First-principles data

compound & symmetry & system & functional & result \\
\hline
Sc4AsSb3 & Cmmm & neutral H interstitial, 32-atom cell, from the pure elements & DFT (r2SCAN) & E$_{form}$ 1.05 eV \\
MoRuCoAl$_{9}$ & R3, No. 146 & point defect $\mathrm{Fe_{Co}}$, substituted fraction x = 1/4 & SevenNet-0 (machine-learned potential) & ΔE$_{sub}$ 0.30 eV \\
Al$_3$GaInN$_5$ & Cm, monoclinic & point defect Va$_\text{Al}^{0}$ (site 3 of 3), supercell of 30 atoms & hybrid DFT (HSE06) & theoretical largest energy gap near the Fermi level 1.206 eV; theoretical gap between the highest occupied and lowest unoccupied levels 0.714 eV; M$_{tot}$ per cell 3 μ_B; largest atomic spin magnetic moment 0.577 μ_B \\
TaRuAu & I4mm & - & DFT-PBEsol & mean atomic volume 16.0 Å^3/atom \\